{"compound": "monoclinic K3NdBi2Se6", "space_group": "No. 12", "method": "HSE06 hybrid DFT", "remark": "4f levels left out", "calculated direct band gap [eV]": 2.68}
{"compound": "monoclinic C11H14ClNOS", "space_group": "No. 4", "method": "HSE06 hybrid DFT", "calculated direct band gap [eV]": 3.61, "calculated band gap including spin-orbit coupling [eV]": 3.50}
{"compound": "triclinic As2Te2S", "space_group": "No. 2", "method": "HSE06 hybrid DFT", "calculated direct band gap [eV]": 0.94, "calculated band gap including spin-orbit coupling [eV]": 0.75, "calculated SOC-corrected minimum direct gap [eV]": 0.91}
{"compound": "hexagonal Na2ReO3", "space_group": "No. 193", "method": "HSE06 hybrid DFT", "calculated direct band gap [eV]": 2.96, "calculated band gap including spin-orbit coupling [eV]": 2.89, "calculated SOC-corrected minimum direct gap [eV]": 2.90}